Within PBE0-D3(BJ), the gas-phase reaction Hf(OiPr)4 → HfH(OiPr)3 + Me2CO (remark: not checked against measurements) is found to have a reaction enthalpy at 298 K of 210.6 kJ/mol and a reaction entropy at 298 K and 1 bar of 175 J/(mol K).
ZrCp(NMe2)3 adsorbed on Si0.5Ge0.5(100)-(2×1), with one Cl on each dimer atom (coverage 0.82 × 10¹⁴ cm⁻², molecular state) was studied in r²SCAN+rVV10 (remark: not checked against measurements; the gap nearly closes, so it's sensitive to the cell and method; one random arrangement of the alloy), where its adsorption energy (negative if bound) equals -0.64 eV.